DFT results

Formula & Symmetry & Method & Mean distance from Zr to its 15 nearest neighbours [Å] & Mean distance from Hf to its 15 nearest neighbours [Å] \\
\hline
GaHfSiZr3 & C2 & r2SCAN & 3.231 & 3.229 \\